Calculated properties

compound & symmetry & case & functional & substitution energy [eV] \\
\hline
Nb9Mo7 & Pm-3m & Cr substituting for Mo (site 2 of 3), 1 in 14 & SevenNet-l3i5 (machine-learned potential) & 0.81 \\
VCuGa$_{2}$ & P4/mmm & Ag substituting for Cu (Ag$_{Cu}$), 1 of 8 replaced & DFT (PBEsol) & 0.69 \\